Calculated properties

With r2SCAN, we obtain for L12 Pt3Al a stiffness coefficient c11 of 350 GPa, a stiffness coefficient c12 of 197 GPa and a stiffness coefficient c44 of 121 GPa. With r2SCAN+U, we obtain for Rb3Cu2CoF9 (rubidium copper cobalt fluoride) in C2, No. 5 an enthalpy of formation of -2.48 eV per atom.